First-principles data

Calculations on Nb4Mo3Ru (space group Pmmm) with r2SCAN yield a volume of 16.5 A^3/atom.
With DFT (HSE06), we obtain for Zn2V3O8 (space group P63mc) a bandgap of the HSE06 calculation used as input to G0W0 of 2.41 eV.
Calculations on AgMnF6 (space group P-1) with DFT (HSE06) yield a bandgap of the HSE06 calculation used as input to G0W0 of 2.31 eV.
Calculations on Mg3SeS2 (space group Cc) with r2SCAN yield a heat of formation of -1.58 eV atom⁻¹.
Calculations on Ag2CdSiTeSe3 (space group Cm) with r²SCAN+rVV10 yield a bulk elastic modulus of 48 GPa.
With r2SCAN, we obtain for MgCrO4 (space group Cmcm) a bulk elastic modulus of 72 GPa.
With r²SCAN+rVV10, we obtain for Sr3Zr2O7 (space group I4/mmm) a volume of 14.8 A^3/atom.
With r2SCAN, we obtain for Hf2AlSi2 (space group Pbam) a crystallographic density Dx of 8.76 g/cc, an E_coh per atom of 5.73 eV atom⁻¹ and a density of states at the Fermi level of 0.529 per eV per atom.